Simulation summary

With PET-MAD-S 1.6 (machine-learned potential), we obtain for Ti₃Cu₂ [I4/mmm] a lowest optical phonon frequency at Γ (imaginary shown as negative) of 150.1 cm⁻¹. With r2SCAN, we obtain for BaIr₂ [P4₃32] a lattice parameter along the a axis of 6.744 angstrom. Calculations on Nd₂O₂S (neodymium oxysulphide) [P3̄m1] with PBEsol+SOC yield a maximum local spin moment of 2.776 μ_B and a maximum on-site orbital magnetic moment (absolute value) of 2.049 μ_B. Calculations on a neutral W vacancy in MgZn2WO6 [R3] (40-atom cell) with PBEsol+SOC yield a total spin moment per cell of 5.999 μ_B, a maximum local spin moment of 0.629 μ_B and a maximum on-site orbital magnetic moment (absolute value) of 0.007 μ_B.